First-principles data

r²SCAN predicts that InIrCa$_3$ in Fmmm has an intensity reflection coefficient at 450 nm of 46 %, an intensity reflection coefficient at 550 nm of 57 %, an intensity reflection coefficient at 633 nm of 60 % and an intensity reflection coefficient at 650 nm of 61 %. r²SCAN gives Rh$_8$ScCa$_3$ in R3m a shear modulus μ of 55.2 GPa, a Young's modulus of 147 GPa, a ν of 0.33, a density of 7.95 g/cm^3, a modulus of hydrostatic compression of 149 GPa and a universal anisotropic index of 0.31.